DFT results

Calculations on CoLiKCl4 in P21/m with r²SCAN+U+rVV10 shifted to the HSE06 gap yield a n(0) of 1.66, an electronic dielectric constant of 2.75, an index of refraction at 589 nm of 1.68, a birefringence Δn at long wavelengths of 0.035, a birefringence value (Δn) at λ = 589 nm of 0.038 and a V-number of 42. With r²SCAN+U shifted to the HSE06 gap, we obtain for MnTlLi2Cl8 in P-1 a n(0) of 1.96, an electronic dielectric constant of 3.83, an index of refraction at 589 nm of 2.21, a birefringence Δn at long wavelengths of 0.332, a birefringence value (Δn) at λ = 589 nm of 0.728 and a direct absorption onset at α = 1 μm⁻¹ of 2.15 eV. With r²SCAN+U shifted to the HSE06 gap, we obtain for Fe4CoZnO8 in F-43m a n(0) of 2.19, an electronic dielectric constant of 4.79, an index of refraction at 589 nm of 2.30, a direct absorption onset at α = 1 μm⁻¹ of 2.95 eV, a theoretical onset–gap separation (E_onset − E_gap) of 1.07 eV and a direct absorption onset at α = 10 μm⁻¹ of 3.45 eV. Calculations on ZrNp3Tl3S8 in R-3m with r²SCAN+rVV10 shifted to the HSE06 gap yield a n(0) of 2.87, an electronic dielectric constant of 8.26, an index of refraction at 589 nm of 3.15, a birefringence Δn at long wavelengths of 0.441, a birefringence value (Δn) at λ = 589 nm of 0.522 and a direct absorption onset at α = 1 μm⁻¹ of 0.97 eV. With r²SCAN+rVV10 shifted to the HSE06 gap, we obtain for C40H24CuN6O6 in P-1 a n(0) of 1.89, an electronic dielectric constant of 3.59, an index of refraction at 589 nm of 1.99, a birefringence Δn at long wavelengths of 0.672, a birefringence value (Δn) at λ = 589 nm of 0.821 and a direct absorption onset at α = 1 μm⁻¹ of 3.08 eV. Calculations on NiRb2S2 in Immm with r²SCAN+rVV10 shifted to the HSE06 gap yield a n(0) of 2.13, an electronic dielectric constant of 4.55, an index of refraction at 589 nm of 2.24, a birefringence Δn at long wavelengths of 0.454, a birefringence value (Δn) at λ = 589 nm of 0.568 and a V-number of 14. With r²SCAN shifted to the HSE06 gap+SOC, we obtain for BiAgF4 in P4/mmm a n(0) of 1.78, an electronic dielectric constant of 3.18, an index of refraction at 589 nm of 1.82, a birefringence Δn at long wavelengths of 0.005, a birefringence value (Δn) at λ = 589 nm of 0.001 and a V-number of 33. Calculations on FeCeCaN3 in P21/m with r²SCAN shifted to the HSE06 gap yield a n(0) of 3.13, an electronic dielectric constant of 9.80, an index of refraction at 589 nm of 2.97, a birefringence Δn at long wavelengths of 0.983, a birefringence value (Δn) at λ = 589 nm of 0.606 and a direct absorption onset at α = 1 μm⁻¹ of 1.11 eV. Calculations on C23H34O3 in P1 with r²SCAN+rVV10 shifted to the HSE06 gap yield a n(0) of 1.66, an electronic dielectric constant of 2.74, an index of refraction at 589 nm of 1.68, a birefringence Δn at long wavelengths of 0.106, a birefringence value (Δn) at λ = 589 nm of 0.119 and a V-number of 44. Calculations on W2EuRbO8 in C2/c with r²SCAN shifted to the HSE06 gap yield a n(0) of 1.99, an electronic dielectric constant of 3.94, an index of refraction at 589 nm of 2.03, a birefringence Δn at long wavelengths of 0.049, a birefringence value (Δn) at λ = 589 nm of 0.057 and a V-number of 27. With r²SCAN+rVV10 shifted to the HSE06 gap, we obtain for ZnHgK2Br6 in R3 a n(0) of 1.86, an electronic dielectric constant of 3.47, an index of refraction at 589 nm of 1.94, a birefringence Δn at long wavelengths of 0.179, a birefringence value (Δn) at λ = 589 nm of 0.216 and a V-number of 14. Calculations on NiMgNa2F6 in P21/c with r²SCAN+U shifted to the HSE06 gap yield a n(0) of 1.41, an electronic dielectric constant of 2.00, an index of refraction at 589 nm of 1.42, a birefringence Δn at long wavelengths of 0.001, a birefringence value (Δn) at λ = 589 nm of 0.001 and a V-number of 94.